Simulation summary

* CH$_3$CCH* → CH$_2$CCH* + H* on the Al-terminated Ni$_2$Al$_3$(10-11) surface: harmonic transition-state theory on r2SCAN+rVV10//rev-vdW-DF2 (remark: the same calculation in rev-vdW-DF2 missed its lab check on barriers) log10 of the forward rate constant in s⁻¹ (200 °C) 2.4, log10 of the forward rate constant in s⁻¹ (300 °C) 4.2, log10 of the forward rate constant in s⁻¹ (400 °C) 5.5, log10 of the backward rate constant in s⁻¹ (300 °C, per site at unit coverages) 1.6, log10 of the reaction probability per collision from the gas (300 °C) 0.0
* IrF$_6$* → IrF$_5$* + F* on Ir-precovered Al/Ir-terminated IrAl(110) (15.6 Ir/nm²), cell cross-section 1.02 nm^2: harmonic transition-state theory on rev-vdW-DF2 (remark: this method missed its lab check on clean surfaces' barriers; DFT didn't follow the whole path; may be too fast, as any rise to the separated fragments isn't counted) log10 of the forward rate constant in s⁻¹ (200 °C) 7.5, log10 of the forward rate constant in s⁻¹ (300 °C) 8.4, log10 of the forward rate constant in s⁻¹ (400 °C) 9.0, log10 of the reaction probability per collision from the gas (300 °C) 0.0
* decomposition of SiH$_3$Cl* to SiH$_3$* + Cl* on Ru/Si-terminated RuSi(110) in the CsCl structure type, preloaded with 14.4 Si/nm², cell cross-section 0.97 nm^2: harmonic transition-state theory on RPBE//rev-vdW-DF2 (remark: the reactant is unbound in this method, so this means little) log10 of the forward rate constant in s⁻¹ (200 °C) 0.8, log10 of the forward rate constant in s⁻¹ (300 °C) 2.8, log10 of the forward rate constant in s⁻¹ (400 °C) 4.1
* SiHF$_2$* → SiF$_2$* + H* on the Si-terminated Mo$_5$Si$_3$(110) surface: harmonic transition-state theory on RPBE//rev-vdW-DF2 log10 of the forward rate constant in s⁻¹ (200 °C) 5.1, log10 of the forward rate constant in s⁻¹ (300 °C) 6.5, log10 of the forward rate constant in s⁻¹ (400 °C) 7.6, log10 of the backward rate constant in s⁻¹ (300 °C, per site at unit coverages) 5.7
* dissociation of Ru(CH$_3$CH(CH$_2$)CH$_3$)Cl(CO)$_3$* into RuCl(CO)$_3$* and CH$_3$CH(CH$_2$)CH$_3$* on Al/Ru-terminated RuAl(110): harmonic transition-state theory on optB88-vdW//rev-vdW-DF2 (remark: the same calculation in rev-vdW-DF2 missed its lab check on barriers; a ligand is bound by another atom than usual; only an estimate, as no saddle converged) log10 of the forward rate constant in s⁻¹ (200 °C) -5.6, log10 of the forward rate constant in s⁻¹ (300 °C) -2.3, log10 of the forward rate constant in s⁻¹ (400 °C) -0.1
* the reaction Ni(CH2CHCH2)(Cp)* → Ni(CH2CHCH)(Cp)* + H* on Ni-terminated δ-Ni2Si(100) (axes b < a < c) precovered with 4.8 I per nm², 1.05 nm² cell: harmonic transition-state theory on rev-vdW-DF2 (remark: this method missed its lab check on clean surfaces' barriers; the barrier may be too high, as the path starts above the reactants' lowest state; the layer rearranges into a higher form than its reference, and a lower one may exist; may be too fast, as any rise to the separated fragments isn't counted) log10 of the forward rate constant in s⁻¹ (200 °C) 0.0, log10 of the forward rate constant in s⁻¹ (300 °C) 2.2, log10 of the forward rate constant in s⁻¹ (400 °C) 3.7, log10 of the reaction probability per collision from the gas (300 °C, if the layer doesn't block it) -8.6
* reaction Mo((CH$_3$)$_3$CN)2(N(CH$_3$)$_2$)2* → Mo((CH$_3$)$_3$CN)2(N(CH$_3$)$_2$)* + N(CH$_3$)$_2$* on Mo(321) precovered with 5.4 CO per nm², cell cross-section 1.67 nm^2: harmonic transition-state theory on r2SCAN+rVV10//rev-vdW-DF2 (remark: the same calculation in rev-vdW-DF2 missed its lab check on clean surfaces' barriers; the barrier may be far too high, as the path may not begin at the reactant's lowest pose; may be too fast, as any rise to the separated fragments isn't counted) log10 of the forward rate constant in s⁻¹ (200 °C) 5.5, log10 of the forward rate constant in s⁻¹ (300 °C) 6.5, log10 of the forward rate constant in s⁻¹ (400 °C) 7.3, log10 of the reaction probability per collision from the gas (300 °C, if the layer doesn't block it) 0.0
* CH$_3$OH(ads) → CH$_3$O(ads) + H(ads) on MeCp-covered Ru(0001) (1.9 MeCp/nm²), cell cross-section 1.59 nm^2: harmonic transition-state theory on RPBE//rev-vdW-DF2 log10 of the forward rate constant in s⁻¹ (200 °C) 7.4, log10 of the forward rate constant in s⁻¹ (300 °C) 8.3, log10 of the forward rate constant in s⁻¹ (400 °C) 8.9, log10 of the backward rate constant in s⁻¹ (300 °C, per site at unit coverages) 3.8
* reaction Mo((CH3)3CN)2(N(CH3)2)2* → Mo(CH3C(CH2)(CH3)N)((CH3)3CN)(N(CH3)2)2* + H* on Mo/Si-terminated tetragonal MoSi2(110): harmonic transition-state theory on RPBE//rev-vdW-DF2 (remark: the reactant is unbound in this method, so this means little) log10 of the forward rate constant in s⁻¹ (200 °C) 2.7, log10 of the forward rate constant in s⁻¹ (300 °C) 4.4, log10 of the forward rate constant in s⁻¹ (400 °C) 5.6
* surface reaction SiCl$_2$N(CH$_3$)$_2$(a) → N(CH$_3$)$_2$(a) + SiCl$_2$(a) on (Sc,Si)-terminated ScSi(010) in the c < a < b axis convention: harmonic transition-state theory on RPBE//rev-vdW-DF2 (remark: further bonds break past the saddle) log10 of the forward rate constant in s⁻¹ (200 °C) 4.5, log10 of the forward rate constant in s⁻¹ (300 °C) 6.0, log10 of the forward rate constant in s⁻¹ (400 °C) 7.1, log10 of the backward rate constant in s⁻¹ (300 °C, per site at unit coverages) 2.9
* elementary step SiH$_4$(ads) + F(ads) → SiH$_3$(ads) + HF(ads) on Si-terminated Mo$_3$Si(110) at a precoverage of 17.7 F nm⁻², cell cross-section 1.35 nm^2: harmonic transition-state theory on optB88-vdW//rev-vdW-DF2 (remark: the same calculation in rev-vdW-DF2 missed its lab check on clean surfaces' barriers; the surface itself rearranges; it may split as it lands; the layer rearranges into a higher form than its reference, and a lower one may exist; only an estimate, as no saddle converged) log10 of the forward rate constant in s⁻¹ (200 °C, per site at unit coverages) -16.8, log10 of the forward rate constant in s⁻¹ (300 °C, per site at unit coverages) -11.8, log10 of the forward rate constant in s⁻¹ (400 °C, per site at unit coverages) -8.2
* reaction Rh(MeCp)* → Rh(cyclo[C(CH2)CHCHCHCH])* + H* on Rh(211) precovered with 5.6 O per nm², cell cross-section 1.07 nm^2: harmonic transition-state theory on optB88-vdW//rev-vdW-DF2 (remark: the same calculation in rev-vdW-DF2 missed its lab check on clean surfaces' barriers; the search may have missed a lower arrangement of the layer) log10 of the forward rate constant in s⁻¹ (200 °C) 3.8, log10 of the forward rate constant in s⁻¹ (300 °C) 5.3, log10 of the forward rate constant in s⁻¹ (400 °C) 6.3, log10 of the backward rate constant in s⁻¹ (300 °C, per site at unit coverages) 4.7
* the reaction Mo(NH2)(PF3)* → Mo(NH2)* + PF3* on Mo/N-terminated β-Mo2N(001): harmonic transition-state theory on r2SCAN+rVV10//rev-vdW-DF2 (remark: the same calculation in rev-vdW-DF2 missed its lab check on barriers; further bonds break past the saddle) log10 of the forward rate constant in s⁻¹ (200 °C) 8.5, log10 of the forward rate constant in s⁻¹ (300 °C) 9.3, log10 of the forward rate constant in s⁻¹ (400 °C) 9.7, log10 of the backward rate constant in s⁻¹ (300 °C, per site at unit coverages) 13.0
* surface step Ir(acac)3* → Ir(CH$_3$C(O)CC(CH$_3$)O)(acac)2* + H* on a slab of Ir(211) carrying 5.5 preadsorbed O atoms per nm², 1.82 nm² cell, acac: acetylacetonate: harmonic transition-state theory on rev-vdW-DF2 (remark: this method missed its lab check on clean surfaces' barriers; the layer rearranges into a higher form than its reference, and a lower one may exist; the search may have missed a lower arrangement of the layer; may be too fast, as any rise to the separated fragments isn't counted) log10 of the forward rate constant in s⁻¹ (200 °C) 2.4, log10 of the forward rate constant in s⁻¹ (300 °C) 4.3, log10 of the forward rate constant in s⁻¹ (400 °C) 5.7
* reaction AlH3(N(CH3)3)* → AlH3* + N(CH3)3* on Al-terminated θ-CuAl2(001) precovered with 6.2 I per nm², cell cross-section 1.46 nm^2: harmonic transition-state theory on r2SCAN+rVV10//rev-vdW-DF2 (remark: the same calculation in rev-vdW-DF2 missed its lab check on clean surfaces' barriers; the layer rearranges into a higher form than its reference, and a lower one may exist; the surface itself rearranges; no saddle, and the path may rise further; may be too fast, as any rise to the separated fragments isn't counted) log10 of the forward rate constant in s⁻¹ (200 °C) 5.3, log10 of the forward rate constant in s⁻¹ (300 °C) 6.8, log10 of the forward rate constant in s⁻¹ (400 °C) 7.9
* the reaction cyclo[CH(SiCl3)CHCHCHCH]* → (Cp)* + SiCl3* on Si-terminated HfSi(210) (axes b < c < a): harmonic transition-state theory on RPBE//rev-vdW-DF2 (remark: the reactant is unbound in this method, so this means little) log10 of the forward rate constant in s⁻¹ (200 °C) 5.9, log10 of the forward rate constant in s⁻¹ (300 °C) 7.1, log10 of the forward rate constant in s⁻¹ (400 °C) 7.9
* reaction Ti(N(CH3)2)2Cl2* → Ti(N(CH3)2)2Cl* + Cl* on Al-terminated γ-TiAl(110) precovered with 7.3 Cl per nm², cell cross-section 1.37 nm^2: harmonic transition-state theory on RPBE//rev-vdW-DF2 (remark: the surface itself rearranges; the layer rearranges into a lower form than its reference; the layer has a lower arrangement that the search missed; the saddle has no imaginary mode on a rigid slab; counts from the reactant's rearranged layer; the top may be too high, as its layer is in a higher form than the reactant's; the search may have missed a lower arrangement of the layer; may include a further rebuilding of the surface; the layer is metastable; may be too fast, as any rise to the separated fragments isn't counted; the reactant is unbound in this method, so this means little) log10 of the forward rate constant in s⁻¹ (200 °C) -22.4, log10 of the forward rate constant in s⁻¹ (300 °C) -17.1, log10 of the forward rate constant in s⁻¹ (400 °C) -13.5
* the reaction Ti(N(CH3)2)Cl* → TiCl* + N(CH3)2* on Si/Ti-terminated Ti5Si3(0001): harmonic transition-state theory on r2SCAN+rVV10//rev-vdW-DF2 (remark: the same calculation in rev-vdW-DF2 missed its lab check on barriers; run without spin, with rev-vdW-DF2's change with spin added; the program warned about an electronic state) log10 of the forward rate constant in s⁻¹ (200 °C) 6.2, log10 of the forward rate constant in s⁻¹ (300 °C) 7.3, log10 of the forward rate constant in s⁻¹ (400 °C) 8.1, log10 of the backward rate constant in s⁻¹ (300 °C, per site at unit coverages) 7.5
* the reaction NiH(tmeda)Cl* → Ni(tmeda)Cl* + H* on Ni(111), tmeda: tetramethylethylenediamine: harmonic transition-state theory on rev-vdW-DF2 (remark: this method missed its lab check on barriers) log10 of the forward rate constant in s⁻¹ (200 °C) 9.9, log10 of the forward rate constant in s⁻¹ (300 °C) 10.4, log10 of the forward rate constant in s⁻¹ (400 °C) 10.8, log10 of the backward rate constant in s⁻¹ (300 °C, per site at unit coverages) 11.2
* reaction Ni(dmap)2* + H* → Ni(dmap)* + Hdmap* on Ni/Si-terminated NiSi(010) (axes b < a < c), Hdmap: 1-dimethylamino-2-propanol, dmap: 1-dimethylamino-2-propoxide: harmonic transition-state theory on rev-vdW-DF2 (remark: this method missed its lab check on barriers; the surface itself rearranges; the path's real top is probably higher; only an estimate, as no saddle converged) log10 of the forward rate constant in s⁻¹ (200 °C, per site at unit coverages) 4.8, log10 of the forward rate constant in s⁻¹ (300 °C, per site at unit coverages) 6.0, log10 of the forward rate constant in s⁻¹ (400 °C, per site at unit coverages) 6.9, log10 of the backward rate constant in s⁻¹ (300 °C, per site at unit coverages) 0.0
* the reaction CH3NH* → CH3N* + H* on Pt(111): harmonic transition-state theory on r2SCAN+rVV10//rev-vdW-DF2 (remark: the same calculation in rev-vdW-DF2 missed its lab check on barriers) log10 of the forward rate constant in s⁻¹ (200 °C) 3.6, log10 of the forward rate constant in s⁻¹ (300 °C) 5.3, log10 of the forward rate constant in s⁻¹ (400 °C) 6.5, log10 of the backward rate constant in s⁻¹ (300 °C, per site at unit coverages) 0.1
* reaction NH* → H* + N* on Al/Co-terminated CoAl(110) precovered with 14.3 Al per nm², cell cross-section 0.91 nm^2: harmonic transition-state theory on optB88-vdW//rev-vdW-DF2 (remark: the same calculation in rev-vdW-DF2 missed its lab check on clean surfaces' barriers) log10 of the forward rate constant in s⁻¹ (200 °C) -3.4, log10 of the forward rate constant in s⁻¹ (300 °C) -0.5, log10 of the forward rate constant in s⁻¹ (400 °C) 1.6
* the reaction Co(iPr-dad)* → Co(CH3CH(CH3)NCHCNCH(CH3)CH3)* + H* on Co/Si-terminated CoSi2(110), iPr-dad: 1,4-diisopropyl-1,4-diazabutadiene: harmonic transition-state theory on rev-vdW-DF2 (remark: this method missed its lab check on barriers; the barrier may be too low, as DFT didn't follow the whole path; the barrier may be far too high, as the path may not begin at the reactant's lowest pose) log10 of the forward rate constant in s⁻¹ (200 °C) 6.6, log10 of the forward rate constant in s⁻¹ (300 °C) 8.0, log10 of the forward rate constant in s⁻¹ (400 °C) 8.9, log10 of the backward rate constant in s⁻¹ (300 °C, per site at unit coverages) 8.1
* the reaction Si(CH3)3(OCH(CH2N(CH3)2)(CH3))* → Si(CH3)2(OCH(CH2N(CH3)2)(CH3))* + CH3* on Cu(111): harmonic transition-state theory on optB88-vdW//rev-vdW-DF2 (remark: the same calculation in rev-vdW-DF2 missed its lab check on barriers) log10 of the forward rate constant in s⁻¹ (200 °C) -8.5, log10 of the forward rate constant in s⁻¹ (300 °C) -5.1, log10 of the forward rate constant in s⁻¹ (400 °C) -2.7, log10 of the backward rate constant in s⁻¹ (300 °C, per site at unit coverages) 0.0, log10 of the reaction probability per collision from the gas (300 °C) -14.1